First-principles data

MgNa₂Se₄Ti in I4̄, 1 GPa by r²SCAN => lowest Γ-point phonon frequency excluding acoustic modes (imaginary reported as negative) 49.61 cm⁻¹
AlIn₂La₃Y₃Zn₃ in Imm2 by MACE-MPA-0 (machine-learned potential) => lowest Γ-point phonon frequency excluding acoustic modes (imaginary reported as negative) 33.39 cm⁻¹
ordered HgGe₀.₅Si₀.₅As₂ in I4̄ by rev-vdW-DF2 => lowest Γ-point phonon frequency excluding acoustic modes (imaginary reported as negative) 13.23 cm⁻¹
ordered Cd₀.₅Zn₀.₅GeBi₂ in I4̄, (001)-plane biaxial strain: -4.5% by GGA-PBEsol => lowest Γ-point phonon frequency excluding acoustic modes (imaginary reported as negative) 12.96 cm⁻¹
HfCr2 in Fd-3m by LDA => lowest Γ-point phonon frequency excluding acoustic modes (imaginary reported as negative) 168.4 cm⁻¹
AlO₆Pb₂Ta in Fm3̄m, 4.5 GPa by r²SCAN => lowest Γ-point phonon frequency excluding acoustic modes (imaginary reported as negative) 50.57 cm⁻¹
In4BAs4Sb in R3m by GGA-PBEsol => lowest Γ-point phonon frequency excluding acoustic modes (imaginary reported as negative) 26.37 cm⁻¹
AsRhTe in Pca2₁ by GGA-PBEsol => lowest Γ-point phonon frequency excluding acoustic modes (imaginary reported as negative) 102.4 cm⁻¹
wolframite-type MoNiO₄ in P2/c, uniaxially strained by +1.2% along [100] by PET-OMat-S (machine-learned potential) (remark: not the ground state) => lowest Γ-point phonon frequency excluding acoustic modes (imaginary reported as negative) 109.4 cm⁻¹
A15 Fe, (001)-plane biaxial strain: +2.4% by r²SCAN => lowest Γ-point phonon frequency excluding acoustic modes (imaginary reported as negative) 82.21 cm⁻¹
Pt₂RhSc in P4/mmm, uniaxially strained by -1% along [100] by r²SCAN => lowest Γ-point phonon frequency excluding acoustic modes (imaginary reported as negative) 117.8 cm⁻¹
ordered Mg₀.₇₅Zn₀.₂₅S in R3̄m, in the unit cell of Mg₃ZnSe₄ by GGA-PBEsol => lowest Γ-point phonon frequency excluding acoustic modes (imaginary reported as negative) -65.63 cm⁻¹